Computed values

[r2SCAN-D4/SMD//B3LYP-D4 with no outer waters and a literature proton hydration energy] the aqueous half-reaction [Ru(C2H8N2)(H2O)4]³⁺ + e⁻ ⇌ [Ru(C2H8N2)(H2O)4]²⁺, ligand, in any protonation state: ethylenediamine (remark: the same calculation in ωB97M-V/SMD missed its lab check; the method's mean absolute error on like measurements is 0.26 V): standard reduction potential vs SHE = 0.18 V
[ωB97X-D3(BJ)] gaseous MoH2Cl3, name: trichlorodihydridomolybdenum: zero-point energy = 0.482 eV, lowest harmonic wavenumber = 58 cm-1, highest harmonic wavenumber = 2143 cm-1